With r²SCAN+rVV10 on rev-vdW-DF2 geometries, we obtain for Ti single atom + V_S(top) in free-standing 1H-NbS2 monolayer (remark: not checked against measurements; noisy, as this method makes the sheet falsely magnetic) a penetration barrier from above, relative to the landing site of 1.50 eV and a penetration barrier from below, relative to the landing site of 2.12 eV.